{"compound": "La-Cu-Zn compound La3Cu9Zn2", "space_group": "Immm, #71", "method": "r2SCAN", "DOS at the Fermi level [per eV per atom]": 0.45}
{"compound": "ScHf3Zn4", "space_group": "Pmmm", "method": "r2SCAN", "real part of the dielectric constant at a wavelength of 633 nm": 4.2, "absorptive part ε_2 of the complex permittivity for 633 nm light": 25}
{"compound": "Ag-Zn-In compound Ag8Zn2In", "space_group": "C2/m, #12", "method": "r2SCAN", "elastic constant C46 [GPa]": -0.1}
{"compound": "Na2AgUCl8", "space_group": "P2/m", "method": "r2SCAN+U", "spacing between the uppermost valence band and the next one of like spin [eV]": 0.10}
{"compound": "Sc-Hf compound Sc3Hf", "space_group": "Imm2, #44", "method": "r2SCAN", "⟨ε_2^inter⟩ (800–2500 nm)": 25}
{"compound": "yttrium nickel germanide Y2Ni2Ge3", "space_group": "Cmcm, #63", "method": "r2SCAN", "absorptive part of the interband relative permittivity at 3 eV": 15, "absorptive part of the interband relative permittivity at 5 eV": 11}
{"compound": "Ta3Mo2Pd", "space_group": "P4/mmm", "method": "r2SCAN", "Pd quadrupolar coupling magnitude [MHz]": 92.9, "highest Pd NQR frequency [MHz]": 27.9}
{"compound": "Co-Pd-Cu compound Co2Pd6Cu", "space_group": "P-6m2, #187", "method": "r2SCAN", "principal EFG component V_zz at the Co site [×10²¹ V/m²]": -0.76, "electric field gradient asymmetry η at the cobalt nucleus": 0.00, "Co quadrupolar coupling magnitude [MHz]": 7.71, "highest Co NQR frequency [MHz]": 1.65, "principal EFG component V_zz at the Cu site [×10²¹ V/m²]": -1.56, "electric field gradient asymmetry η at the copper nucleus": 0.00}